Task: estimate the LDA result for BInSb₂ (P3m1, #156) (remark: without LO-TO splitting).
Answer: maximum zone-center phonon frequency (no LO-TO splitting) 521 1/cm

Q: What does r2SCAN give for HfSiO4 (P-6m2) (+2% biaxial strain in the (10-10) plane, other dimensions held)?
A: The static dielectric constant ε0 is 3.8.
As measured, unstrained HfSiO4 (amorphous) has a static permittivity of 11.